Computed values

When a crystal of GaSb grown at anion share 0.6 and a temperature of 700 °C, with zinc doping of 10^20.21 per cm³ is calculated with HSE (33% exact exchange) with PBEsol spin-orbit shift, the acceptor ionisation energy is 0.0106 eV.
When GeO2 doped to 10^19 cm⁻³ with aluminum, grown at 800 °C in 10^−1 bar of hydrogen with the anion chemical potential a fraction 1 of the way from the anion-poor to the anion-rich limit, and subsequently annealed at 750 °C is calculated with VASP (PBEsol with hybrid band edges) (remark: hydrogen from H2 or its compound with the anion, whichever gives it the lower chemical potential), the acceptor ionisation energy is 0.313 eV.
We ran HSE06 defect energies with charge correction on Al-doped 4H-SiC (10^18.9 cm⁻³) grown at 1525 °C with an anion share of 1 and found that its acceptor ionisation energy is 0.213 eV.
When cubic GaN, doped with 10^16 cm⁻³ Mg, grown at 950 °C with anion share 1 is calculated with our DFT code (r2SCAN), the acceptor ionisation energy is 0.127 eV.
We ran VASP (PBEsol with hybrid band edges) on Cu2O, doped with 10^19.8 cm⁻³ Na, grown at 1100 °C with anion share 1 and 10^−2 bar of hydrogen, annealed at 650 °C (remark: hydrogen from H2 or its compound with the anion, whichever gives it the lower chemical potential) and found that its acceptor ionisation energy is 0.145 eV.